Compound & Space group & Case & Theory & Remark & Result \\
\hline
ordered Sn$_{0.25}$Ge$_{0.75}$S$_{0.5}$Te$_{0.25}$Se$_{0.25}$ & Cm & - & LDA & doubtful: it includes the strain energy of another functional's geometry & enthalpy of mixing ΔH$_{mix}$ from the R3m end members SnGe$_3$S$_2$Se$_2$ and SnGe$_3$S$_2$Te$_2$ 6.990 meV per atom \\
FeRh2Se4 & P-1 & - & PBE0 & - & largest single-site spin moment (m$_{max}$) 3.546 μ_B \\
PtAu8Ag6 & R-3 & (0001) surface, 11.6 Å film & EAM (force field) & - & specific surface energy 1.1 J/m2 \\
YScAgCu & P4mm & (110) surface, 7.2 Å film & HSEsol & doubtful: it includes the strain energy of another functional's geometry & specific surface energy 1.3 J/m2 \\
ordered In$_{0.5}$Ga$_{0.5}$AlO$_3$(100) slab & C2/c & film thickness 8.0 Å & LDA & - & EA 5.5 eV \\
ZrNiGe & Pnma & (001) surface, 7.3 Å film & r2SCAN & - & work function 3.4 eV \\
Al$_6$As$_5$Sb & R3 & neutral antimony self-interstitial (Sb$_{\mathrm{i}}$), 48-atom cell, μ$_i$ = μ$_i$(pure element) & MACE-MPA-0 (machine-learned potential) & - & ΔE$_f$ 3.1 eV \\
AcHO$_2$(100) slab & P2$_1$ & film thickness 8.5 Å & HISS & - & EA 1.0 eV \\
Ti$_6$CO$_2$ & Pnnm & - & SOGGA & - & density of states within about 0.4 eV of the Fermi energy 0.759 states/eV per atom \\
HgZnSe2 & Cm & - & r2SCAN & - & orientationally averaged effective hole mass (harmonic average) 0.111 m0 \\
RaCoO$_6$At(11-20) slab & P312 & film thickness 10.4 Å & SCAN+rVV10 & doubtful: it includes the strain energy of another functional's geometry & specific surface energy 1.0 J/m2 \\
ScHfIrPd & F-43m & - & r2SCAN & - & density of states within about 0.4 eV of the Fermi energy 0.601 states/eV per atom \\
TaW$_4$N$_5$ & P-6m2 & neutral tungsten vacancy (V$_{\mathrm{W}}$) (site 2 of 2), simulation box of 40 atoms & PBEsol & - & density of states within about 0.4 eV of the Fermi energy 0.398 states/eV per atom \\
NiAgCu$_2$ & R3m & - & PBEsol & - & transverse sound velocity v$_t$ of the polycrystalline aggregate 2.404 km s⁻¹; θ$_D$ from elastic constants 346.3 K \\
PbSnSe2 & P4/nmm & (100) surface, 8.5 Å film & HSE06 & - & calculated band gap 1.2 eV \\
Ni$_5$InSe & P4/mmm & - & v2-sregTM & - & density of states within about 0.4 eV of the Fermi energy 0.610 states/eV per atom \\